First-principles data

LC-ωPBE-D3(BJ)/SMD//B3LYP-D4 gives Si-O bond breaking by HCl(aq) in SiO$_2$ modeled as a Si(OH)$_2$F-OSi(OH)$_3$ cluster (3 additional explicit water molecules, 1 M preassociated etchant, alternative associative pathway, not the lowest path found) (remark: this method missed its lab check) a largest free energy barrier at 25 °C measured from the reactants or any preceding minimum of 89.4 kJ mol⁻¹.
r2SCAN+rVV10 predicts that polar orthorhombic (Pca21) ZrO2 with N on 1.56% of the anion sites and F on 1.56% of the anion sites (Zr$_{32}$O$_{62}$NF supercell, zero stress) has a volume per cation of 33.98 Å3 and an average anion off-centering along the polar direction, relative to the fluorite sites of 0.286 Å.
binary-encounter-Bethe (BEB) theory on Hartree-Fock orbitals with an ωB97M-V threshold predicts that gaseous InMe2(CH2tBu) (name: dimethyl(neopentyl)indium) (remark: not checked against measurements) has a k$_{ion}$ (Maxwellian electrons, k$_{BT}$ = 2 eV) of 6e-16 m³/s, a k$_{ion}$ (Maxwellian electrons, k$_{BT}$ = 3 eV) of 4.6e-15 m³/s, a k$_{ion}$ (Maxwellian electrons, k$_{BT}$ = 5 eV) of 3e-14 m³/s and a k$_{ion}$ (Maxwellian electrons, k$_{BT}$ = 10 eV) of 1.6e-13 m³/s.
r2SCAN+SOC predicts that Pt$_2$CdZn (P4/mmm, tetragonal) (remark: not checked against measurements) has a ballistic-limit conductance per cross-sectional area, current crossing the (001) plane of 0.700 ×10¹⁵ S/m², a ballistic-limit conductance per cross-sectional area, current crossing the (100) plane of 0.621 ×10¹⁵ S/m², a ballistic-limit conductance per cross-sectional area, current crossing the (110) plane of 0.558 ×10¹⁵ S/m², a ballistic-limit conductance per cross-sectional area, current crossing the (101) plane of 0.607 ×10¹⁵ S/m², a ballistic-limit conductance per cross-sectional area, current crossing the (111) plane of 0.578 ×10¹⁵ S/m² and a mean ballistic G/A, averaged over all planes of 0.620 ×10¹⁵ S/m².
DFT (r2SCAN) predicts that In-doped SiGe (F-43m, 3.7×10²⁰ cm⁻³, 1.56% of Ge sites substituted) (ordered alloy, neutral dopants in a periodic supercell, undoped r2SCAN lattice parameters, without SOC) (remark: the same calculation in HSE06 missed its lab check) has a rigid-band m*$_{opt}$ of the dopant-free host at matched hole concentration of 0.298 m₀ and an unscreened plasma frequency ħω_p (rigid-band model of the undoped host, same hole density) of 1.30 eV.
DFT (r2SCAN) gives the S-doped (11$\bar{2}$1)[1$\bar{1}$00] symmetric tilt grain boundary in hcp Ru (substitutional solute on the Ru site, 2.39 atoms nm⁻²) a d$_{min}$(S-Ru) of 2.35 Å, a net Bader charge of the S solute atom of -0.57 e and an additional expansion perpendicular to the boundary plane vs. the clean boundary of -0.02 Å.
r2SCAN-D4//ωB97X-D3(BJ) predicts that the gas-phase dissociative electron attachment e⁻ + Si(nPr)Cl3 → SiCl3 + nPr⁻ (remark: not checked against measurements) has a thermochemical reaction threshold ΔE(0 K) of 3.74 eV.
rev-vdW-DF2//r2SCAN+rVV10 gives the reaction MoCl5 → MoCl4* + Cl* at a full inhibitor layer of trimethylamine (bound by NMe3 → C3H8N* + ½ H2; 3.3 per nm²), less one molecule per cell, on bare Mo(110) slab (surface cell area 1.54 nm²) (remark: not checked against measurements; from a constrained structure, not a true saddle; other bonds change too) an apparent activation energy relative to the separated reactants of -4.94 eV and an activation barrier relative to the adsorbed state of 0.35 eV.
DFT (r2SCAN) predicts that an H atom (of a hydroxyl; nearest O at 0.968 and 2.65 Å; its O has Zn at 1.99 Å (which has 4 O), In at 2.12 Å (4 O), In at 2.54 Å (5 O)) at an O vacancy holding two H (charge +2; as one H on metal and a hydroxyl; the missing O was bonded to 1 In and 3 Zn; nearest metals Zn at 1.9 Å, In at 1.9 Å, Zn at 2.0 Å, Zn at 3.1 Å and Zn at 3.2 Å) in amorphous InGaZnO4 of low density (4.75 g/cm³) (remark: such values missed their lab check, which had only other elements; a learned potential made the glass) has a NQCC C_Q for ²H of 0.294 MHz and an EFG asymmetry parameter η of 0.05.
DFT (r2SCAN) gives an In atom (bonded to 6 O; 3.51 Å from the defect) at an O vacancy holding two H (charge 0; as two H on metals; the missing O was bonded to 4 In; nearest metals In at 1.9 Å, In at 2.2 Å, In at 2.4 Å, In at 2.4 Å and Ga at 3.4 Å) in amorphous multicomponent oxide with In, Ga and Zn cations in a mole ratio of 3:1:2 (remark: such values missed their lab check, which had only other elements; a learned potential made the glass) a ¹¹⁵In nuclear quadrupole coupling constant (C_Q) of -249 MHz and an EFG asymmetry parameter η of 0.46.
binary-encounter-Bethe (BEB) theory on Hartree-Fock orbitals with an ωB97M-V threshold gives gaseous SiMe2(OSiH3) (name: dimethyl(siloxo)silicon) (remark: not checked against measurements) a σ$_{max}$ (total electron-impact ionization) of 14.2 Å² and an electron energy at the peak of the ionisation cross section of 71 eV.
r2SCAN-D4//PBE0-D3(BJ) predicts that the gas-phase reaction HfEt(OMe)3 → Hf(OMe)3 + Et (remark: not checked against measurements) has a BDE_298 of 271.2 kJ mol⁻¹.
HSE06-D3(BJ)//r2SCAN+rVV10 predicts that the reaction O-Zr(NMe2)3* + H → O-Zr(NMe2)2(NMeCH2)* + H2 (hydrogen abstraction by a radical; following O-H* + Zr(NMe2)4 → O-Zr(NMe2)3* + HNMe2; the grafted Zr is bonded to one O and one OH of the surface) on α-cristobalite SiO2(101) with 4.9 single silanols per nm² (1.63 nm² cell) (remark: not checked against measurements) has an energy of adsorption before reaction, with negative values for bound states of 0.06 eV, a ΔE$_{rxn}$ from the separated reactants to the separated products of -0.58 eV, an energy of the adsorbed products relative to the separated reactants, before desorption of -0.70 eV and an energy required to desorb the gaseous product of 0.11 eV.
r2SCAN + a Boltzmann size-effect model gives D022 HfGa3 (I4/mmm) ((101) top surface, current along [010], single crystal with fully diffuse surfaces) (remark: not checked against measurements; its bulk resistivity comes from a calculation that missed its lab check) an electrical resistivity at T = 295 K for a square cross-section interconnect line with 5 nm width of 46.2 micro-ohm cm, an electrical resistivity at T = 295 K for a square cross-section interconnect line with 10 nm width of 28.4 micro-ohm cm and an electrical resistivity at T = 295 K for a square cross-section interconnect line with 20 nm width of 19.3 micro-ohm cm.
r2SCAN+rVV10//rev-vdW-DF2 gives Al(C$_2$H$_5$)$_3$_ad → Al(C$_2$H$_5$)$_2$_ad + C$_2$H$_5$_ad on CuAl$_2$(001) (θ phase, Al-terminated, 1.1 preadsorbed acac/nm²) (1.83 nm² cell, acac: acetylacetonate) (remark: the same calculation in rev-vdW-DF2 missed its lab check on clean surfaces' barriers; the clean surface's cell may differ in width) a transition-state destabilization relative to the clean surface, both energies referenced to the gas (positive = less stable) of 0.07 eV.
DFT (PBEsol) predicts that the (701)[010] symmetric tilt grain boundary in β-Sn (remark: not checked against measurements; may depend on the cell's size; the boundary is a wide layer) has a work of separation into two free surfaces of 0.80 J/m2.